Simulation summary

* NiCo₂O₄ (space group I4₁/amd, No. 141), neutral Co_Ni center, periodic cell with 28 atoms: PBEsol mean density of states in a window of roughly ±0.4 eV centred on EF 0.606 states/eV per atom, spin polarization near the Fermi level -53.88 %, net μ_spin per cell 9 Bohr magnetons, highest spin magnetic moment among all atomic sites 2.198 Bohr magnetons
* InSb-IV (space group Cmcm, No. 63), Ir_In center (site 1 of 2), 1 out of 12: r2SCAN (remark: doubtful: it includes the strain energy of another functional's geometry) energy of substitution 0.9 eV